adsorbed HCO on the rhodium (211) surface already bearing 1.7 methylcyclopentadienyl groups per square nanometer, in-plane cell area 1.78 nm² by RPBE//rev-vdW-DF2 (remark: the same calculation in rev-vdW-DF2 missed its lab check on clean surfaces; the layer rearranges into a lower form than its reference) → formation energy (against CH4(g), H2O(g) and H2(g)) 1.54 eV
N2 interstitial in amorphous Ga-Zn oxide with a cation ratio of Ga:Zn = 1:2, void-adjacent sites (mean), Fermi energy at the CB minimum, w.r.t. N2 gas by HSE06 (relaxed in HSE06) (remark: a learned potential made the glass; not checked against measurements; without dispersion) → formation energy (charge 0) 0.59 eV
adsorbed SiBr2I on Sc–Si-terminated ScSi(010) (lattice constants ordered c < a < b) by r²SCAN+rVV10//rev-vdW-DF2 (remark: the same calculation in rev-vdW-DF2 missed its lab check; some starts fell apart, so it may be short-lived) → formation energy (against HBr(g), SiH4(g), HI(g) and H2(g)) -5.09 eV
NH2NH on O-precovered Ru(10-15) (8.9 O/nm²), in-plane cell area 1.35 nm² by optB88-vdW//rev-vdW-DF2 (remark: the same calculation in rev-vdW-DF2 missed its lab check on clean surfaces; the layer rearranges into a higher form than its reference, and a lower one may exist; the search may have missed a lower arrangement of the layer) → formation energy (against NH3(g) and H2(g)) 0.44 eV, change in adsorption energy from the clean surface (positive if weaker) 0.47 eV